Calculated properties

oxygen vacancy after NH addition in the near-interface region of an all-amorphous SiO2-on-InGaZnO4 stack (model #2), a-InGaZnO4 side of interface 1, d = 6.6 Å / HISS (remark: one site in one model; a nearby site is lower; a lower state of another sort isn't counted; a lower structure may be missing; the passivant doesn't stay bonded at the defect; not checked against measurements) / passivation reaction energy (negative if exothermic) exchanging atoms with N2 molecules and H2 molecules, Fermi level at mid-gap of amorphous InGaZnO4 -0.50 eV / ΔE for passivation by NH3 with H2 released, negative if exothermic, EF at mid-gap of a-InGaZnO4 0.72 eV